Computed values

| Compound | Space group | Case | Functional | Remark | Result | experimental value |
|---|---|---|---|---|---|---|
| Bi₂MnAlO₆ | Amm2 | - | PBE | doubtful: it includes the strain energy of another functional's geometry | E_f -1.70 eV/atom | - |
| InGaPAs | P3m1 | - | PBE | - | lattice parameter a 4.119 angstrom; lattice parameter c 6.838 angstrom; theoretical density 4.800 g cm⁻³; nearest-neighbor distance averaged over all atoms 2.510 angstrom | - |
| In₆PAs₂Sb₃ | Cm | - | MACE-MPA-0 (machine-learned potential) | - | E_f -0.01 eV/atom | - |
| PdNi₃Si₄ | Pm | - | WC | doubtful: it includes the strain energy of another functional's geometry | E_f -0.53 eV/atom | - |
| ordered CdSe₀.₅Te₀.₅ | P3m1 | (0001) in-plane biaxial strain of -1.5% | PBE | - | atomic volume 32.1 Å³/atom | - |
| Sn₂SiGeO₈ | Pmmm | uniaxial [100] strain of +1%, laterally clamped | r2SCAN | - | theoretical direct gap Eg,dir 1.710 eV | - |
| TiZrCu | I4mm | at the lattice parameters of HfZrCu | r2SCAN | - | theoretical VBM–CBM gap 0.00 eV | - |
| TiTaN₂ | P6̄m2 | at a pressure of 2 GPa | SCAN | - | electronic DOS in a window of about ±0.2 eV centered on the Fermi energy 0.419 states/eV per atom; average vF 3.982 10⁵ m/s | - |
| rutile TiO₂ | P4₂/mnm | - | PBEsol | - | ε(0) 442.2 | static permittivity 104 (rutile, ceramic, at microwave frequency) |
| Ba₂PbSb₂ | Cmc2₁ | - | PBE0@PBE | - | theoretical direct gap Eg,dir 1.331 eV | - |
| ordered Sn₀.₅Si₀.₅O₂ | F4̄3m | - | PBEsol | doubtful: it includes the strain energy of another functional's geometry | E_f -1.98 eV/atom | - |
| ordered Mg₀.₅Zn₀.₅O | R3̄m | -2% [0001] uniaxial strain | PBEsol | - | lattice parameter a 3.018 angstrom; lattice parameter c 28.76 angstrom; theoretical density 5.346 g cm⁻³; nearest-neighbor distance averaged over all atoms 2.106 angstrom; shortest bond length from Mg to its first coordination sphere 2.093 angstrom; maximum distance from Mg to its first-shell neighbors 2.110 angstrom | - |